Calculated properties

MS0 predicts that a Mo1 Ta1 W4(10-10) slab (P-3m1) (11.7 Å film) has a WF of 4.24 eV.
HSE12 predicts that an Al1 Co1 Ti1(100) slab (Cmcm) (7.7 Å film) has a WF of 4.17 eV.
DFT (r2SCAN) gives a N4 Nb1 W2 Zr1(11-20) slab (P-6m2) (4.4 Å film) a WF of 3.86 eV.
DFT (LDA) predicts that a sheet of Hf3VS2Se6 (Cm) (2 layers) has a WF of 5.82 eV.
vdW-DF-C09 predicts that a (110)-oriented film of Pt5 Ta1 (about 14 Å thick ({311} on the underlying cubic axes)) has a WF of 5.25 eV.
hybrid DFT (HSE06) predicts that the (100) surface of CsGaP (Immm) (5.8 Å film) (remark: doubtful: the run may have ended in a false, metastable or unconverged electronic or spin state) has a WF of 3.07 eV.
hybrid DFT (HSE06) gives a Ga3 Pt1 Sn2 Y3(10-10) slab (P-62m) (18.8 Å film) a WF of 3.29 eV.
hybrid DFT (HSE06) gives a Ge2 La1 Pd1 Si1(100) slab (I4mm) (8.9 Å film) a WF of 3.73 eV.
DFT (LDA) gives the (110) surface of Mg4Au3Ga (P4/mmm) (4.6 Å film) a WF of 4.27 eV.
DFT (PBEsol) gives a Fe3 Ni2(100) slab (Pmna) (4.0 Å film) a WF of 4.86 eV.
DFT (PBEsol) gives a (11-20)-oriented film of S1 Sc2 Si1 (about 7 Å thick ({110} on the underlying cubic axes)) a WF of 3.88 eV.
DFT (PBEsol) predicts that an Al6 Cu1 Ni1 Pt2(010) slab (Cm) (4.1 Å film) has a WF of 4.67 eV.
DFT (PBEsol) gives an As1 B1 Nb2(11-20) slab (P63/mmc) (5.0 Å film) a WF of 4.17 eV.
DFT (PBEsol) gives a Cu1 In1 Pd1 Ti1(110) slab (F-43m) (4.4 Å film) a WF of 4.37 eV.
DFT (PBEsol) gives the (11-20) surface of RuRh3Co2 (P3m1) (5.3 Å film) a WF of 4.71 eV.
HSEsol gives the (110) surface of Zr5RuCo4 (P4/mmm) (9.0 Å film) (remark: doubtful) a WF of 4.07 eV.